r2SCAN+SOC predicts that the (11-20) surface of CuGePSe (space group R3m) (13.4 Å film) (remark: doubtful: it includes the strain energy of another functional's geometry) has a γ_surf of 0.56 J m-2.

r2SCAN predicts that the (001) surface of BaAuGa2 (space group Cmcm) (7.2 Å film) has a γ_surf of 0.68 J m-2.

r2SCAN+SOC predicts that a (010)-oriented surface of Y5SiSe5 (space group C2/m, no. 12) (8.5 Å thick layer) (remark: doubtful: it includes the strain energy of another functional's geometry) has a γ_surf of 0.60 J m-2.

HSE06 gives the (010) surface of AuAg3 (space group C2/m) (8.6 Å film) (remark: doubtful: it includes the strain energy of another functional's geometry) a γ_surf of 0.95 J m-2.

HSE06 gives the (11-20) surface of LaIrZn (space group P-6m2) (10.8 Å film) (remark: doubtful: it includes the strain energy of another functional's geometry) a γ_surf of 1.09 J m-2.

r2SCAN+D3(BJ) predicts that a (311)-oriented surface of Pt3Ir (space group Pm-3m, no. 221) (11.7 Å thick layer) has a γ_surf of 2.72 J m-2.

PET-OMat-S (machine-learned potential) gives a (110)-oriented surface of Ir5CrV4 (space group P4/mmm, no. 123) (7.6 Å thick layer) a γ_surf of 2.84 J m-2.

LDA predicts that a (100)-oriented surface of B5N4P (space group I-4, no. 82) (6.0 Å thick layer) (remark: doubtful: it includes the strain energy of another functional's geometry) has a γ_surf of 3.51 J m-2.

r2SCAN gives a (110)-oriented surface of AgAuScY (space group P4mm, no. 99) (9.7 Å thick layer) a γ_surf of 1.13 J m-2.

HSE03 predicts that a (100)-oriented surface of Cu2GdGe2 (space group I4/mmm, no. 139) (6.0 Å thick layer) (remark: doubtful: it includes the strain energy of another functional's geometry) has a γ_surf of 1.49 J m-2.

PBEsol gives a (010)-oriented surface of Sn5PbSe6 (space group C2/m, no. 12) (19.0 Å thick layer) a γ_surf of 0.41 J m-2.

HSE06 gives a (100)-oriented surface of Zn3SSe2 (space group I-4m2, no. 119) (3.9 Å thick layer) a γ_surf of 0.29 J m-2.